Calculated properties

Formula; Symmetry; Case; Theory; Remark; Result
trigonal CdPb2Se3; P-3m1; neutral cadmium self-interstitial, 24-atom cell; DSH; -; "calculated largest gap near E_F 0.388 eV; calculated E_gap (HOMO-LUMO) 0.388 eV"
trigonal Al3In3NP5; P3m1; aluminum-site silicon (site 1 of 3), 1 in 9; HSE06; doubtful: it includes the strain energy of another functional's geometry; substitutional energy 1.57 eV